Simulation summary

otherwise adsorbate-free Si(001)-(2×1) slab containing rebonded SB steps, reaction H* + H* → H2(g) (recombinative desorption) at two neighbouring rebonded atoms at a step's foot (Si-H and Si-H), 4.73 nm² surface cell
functional: r2SCAN+rVV10
remark: this method missed its lab check on barriers; a structure isn't fully relaxed; no saddle was found; other bonds change too; the steps were kept buckled, though a level form with spins is lower in some methods
activation barrier: 2.30 eV

α-cristobalite SiO2(101) with single silanols (one OH per surface Si) at 4.9 per nm², reaction O-WF5* + AlEt3 → O-WEtF4* + AlEt2F (ligand swap with a co-reactant; following O-H* + WF6 → O-WF5* + HF; the grafted W is bonded to one O of the surface), 1.63 nm² surface cell
functional: HSE06-D3(BJ)//r2SCAN+rVV10
remark: not checked against measurements; the saddle covers only part of the step
activation barrier from the adsorbed state: 0.63 eV
ΔETS with reactants at infinite separation as reference: -0.69 eV
reverse barrier from the adsorbed products: 1.35 eV
overall activation energy, largest rise from any state to a later one, with desorption included: 1.49 eV